IrLaO$_{5}$ (P$\bar{1}$, No. 2) was studied in r²SCAN, where its stiffness coefficient c$_{44}$ equals 62.4 GPa, its stiffness coefficient c$_{55}$ equals 53.9 GPa, its stiffness coefficient c$_{66}$ equals 68.4 GPa, its stiffness coefficient c$_{14}$ equals -21.6 GPa, its stiffness coefficient c$_{15}$ equals -8.7 GPa and its stiffness coefficient c$_{16}$ equals -12.2 GPa.

α-thulium disilicate was studied in r²SCAN, where its mean Tm Bader volume equals 12.1 Å^3, its mean Si Bader volume equals 2.8 Å^3 and its mean O Bader volume equals 13.8 Å^3.

Zn$_{4}$Ag$_{4}$La$_{3}$ (Immm, No. 71) was studied in r²SCAN, where its density of states at the Fermi energy equals 0.79 per eV per atom.

Within r²SCAN, GaZn$_{2}$Hf$_{2}$ (Cmmm, No. 65) is found to have a d$_{NN}$(Zn–Zn) of 2.47 angstrom, a shortest Zn–Ga distance of 2.62 angstrom and a shortest Hf–Zn distance of 2.83 angstrom.

V2CoNi (P4/mmm) was studied in r²SCAN, where its shortest V–Co distance equals 2.51 angstrom and its d$_{NN}$(Ni–Ni) equals 2.55 angstrom.

Within r²SCAN, ordered YCu$_{2}$Sn$_{0.5}$Ge$_{1.5}$ (P$\bar{4}$m2, No. 115) is found to have a n(Y 4d) per atom summed over filled states of 2.1, a barycentre of the filled part of the Y 4d band referenced to the Fermi energy of -2.63 eV, a n(Cu 3d) per atom summed over filled states of 9.7, a barycentre of the filled part of the Cu 3d band referenced to the Fermi energy of -3.58 eV, a n(Sn 5s) per atom summed over filled states of 1.4 and a barycentre of the filled part of the Sn 5s band referenced to the Fermi energy of -7.96 eV.

ZrHf$_{2}$YN$_{4}$ (Imma, No. 74) was studied in r²SCAN, where its electronic density of states N(E$_{F}$) with SO coupling equals 0.25 per eV per atom and its atomisation energy per atom including spin-orbit effects equals 7.04 eV/atom.

ZnPdTi$_{2}$ (I4/mmm, No. 139) was studied in r²SCAN, where its interband imaginary permittivity ε″ at 3 eV equals 13 and its interband imaginary permittivity ε″ at 5 eV equals 7.9.

SnGaSr$_{2}$As (P2$_{1}$/m, No. 11) was studied in r²SCAN+rVV10, where its L* value equals 68, its CIELAB a* equals -1, its CIELAB b* equals 0.00 and its colour coordinate C* (CIELAB) equals 1.

Within r²SCAN, IrTi$_{3}$Zr$_{2}$ (R$\bar{3}$m, No. 166) is found to have a bulk resistivity times mean free path along the axis where the product is largest of 15.4 ×10⁻¹⁶ Ω m².

PuCaNaCl$_{6}$ (P$\bar{3}$1c, No. 163) was studied in HSE, where its computed VBM–CBM gap equals 3.7 eV.

Within r²SCAN, Ga$_{16}$Pd$_{7}$Hf$_{6}$ (Fm$\bar{3}$m, No. 225) is found to have an electronic density of states N(E$_{F}$) with SO coupling of 0.16 per eV per atom.

Within r²SCAN, Bi$_{3}$SnTi$_{12}$ (Pmmm, No. 47) is found to have a principal component of the electric field gradient at the tin site of -1.30 ×10²¹ V/m² and a η of the EFG at Sn of 0.13.

LaMgIrGe2 (I-4m2) was studied in r²SCAN, where its bulk modulus B equals 107 GPa.

CH$_{3}$O$_{3}$PPb (R$\bar{3}$, No. 148) was studied in r²SCAN+rVV10, where its electron DOS mass m$_{de}$ equals 2.1 m₀, its CB effective density of states at room temperature equals 7.9e+19 per cm³, its E$_{CB2}$ − E$_{CB1}$ equals 0.36 eV, its m$_{h}$* equals 2.2 m₀, its hole DOS effective mass equals 2.1 m₀ and its effective density of states for holes at room temperature equals 7.8e+19 per cm³.

Within r²SCAN, Ni2Nb9S6 (P-62m) is found to have an unscreened Drude plasma energy of 1.41 eV, a minimum principal-axis bare plasma energy ħω_p,min of 0.78 eV, a lowest plasmon energy of 8.88 eV, a solar absorptance at zero transmittance of 48 %, a visible light transmission (VLT) through a 10 nm film of 24 % and a spectral extent of optical hyperbolicity of 0.00 eV.

PdY$_{5}$Sb$_{2}$ (Pnma, No. 62) was studied in r²SCAN+rVV10, where its formation energy equals -1.0 eV/atom.

Within r²SCAN, Ti4CuAlC2 (P-6m2) is found to have a reflectance (λ = 450 nm) of 44 %, a reflectance (λ = 550 nm) of 44 %, a reflectance (λ = 633 nm) of 42 % and a reflectance (λ = 650 nm) of 43 %.

Within r²SCAN, AlBeKH$_{6}$ (P312, No. 149) is found to have an average electron effective mass of 0.56 m₀.

ZnPdBa (P$\bar{6}$m2, No. 187) was studied in r²SCAN, where its density of states at the Fermi energy equals 0.43 per eV per atom.

Within r²SCAN+rVV10 shifted to the HSE06 gap, C15H13Cl4N3Zn (Imm2) is found to have a n(0) of 1.80, an electronic part of the relative permittivity (ε$_{el}$) of 3.22, a n(589 nm) of 1.86, a long-wavelength refractive-index anisotropy of 0.385, an optical anisotropy Δn (589 nm) of 0.457 and a constringence of 16.

PdPbCsF$_{6}$ (Imma, No. 74) was studied in r²SCAN, where its electron effective mass along the c axis equals 1.3 m₀, its electron effective mass along a equals 2.0 m₀ and its m$_{e}$*[010] equals 26 m₀.

Within r²SCAN+U, WCs$_{3}$F$_{8}$ (I$\bar{4}$2m, No. 121) is found to have a magnetic moment on the tungsten atom of 0.51 Bohr magnetons.

Within r²SCAN, Ce2CdN2Se2 (P42/nmc) is found to have an avg. Bader charge (Ce) of 2.02 e, an avg. Bader charge (Cd) of 0.77 e, an avg. Bader charge (N) of -1.40 e and an avg. Bader charge (Se) of -1.01 e.